Computed values

compound, case, method, remark, ¹¹⁵In NMR quadrupolar coupling parameter C_Q [MHz], EFG asymmetry parameter η
amorphous InGaZnO4 quenched at 3 K/ps, "In atom (neighbours O at 2.01, 2.03 and 2.16 Å; H at 1.84 Å; nearest metal Zn at 3.27 Å; 1.84 Å from the defect) at an O vacancy holding two H (charge +2; as one H on metal and a hydroxyl; the missing O was bonded to 2 In and 1 Zn; nearest metals In at 2.1 Å, Zn at 2.1 Å, In at 2.2 Å, Ga at 2.9 Å and Zn at 3.4 Å)", r2SCAN, "such values missed their lab check, which had only other elements; a learned potential made the glass", -255, 0.88